Computed values

With LAK with a full core hole on r2SCAN geometries, we obtain for an O atom (neighbours Ga at 1.80 Å (which has 4 O), In at 2.13 Å (5 O), In at 2.20 Å (5 O); 2.74 Å from the defect) at an O vacancy (charge 0; the missing O was bonded to 2 In and 2 Ga; nearest metals Ga at 1.8 Å, In at 1.9 Å, Ga at 2.4 Å, In at 2.6 Å and Ga at 3.4 Å) in amorphous InGaZnO4 of low density (5.53 g/cm³) (1 eV broadening, energy scale calibrated to ZnO's measured peak) (remark: such values missed their lab check; a learned potential made the glass) an onset of the O K-edge absorption (where the cross-section reaches 0.25 Mb) of 531.96 eV, a centroid of the O K-edge absorption (over 528 to 548 eV) of 538.22 eV, a peak energy of the O K-edge absorption (1st of 3 peaks) of 533.1 eV, a peak energy of the O K-edge absorption (2nd of 3 peaks) of 535.7 eV and a peak energy of the O K-edge absorption (3rd of 3 peaks) of 543.9 eV.